First-principles data

Compound & System & Method & Density of states within about 0.2 eV of the Fermi level [states/eV per atom] \\
\hline
alpha-tantalum & (1 1 0) facet, 13.9 Å slab & LDA (VWN) & 1.323 \\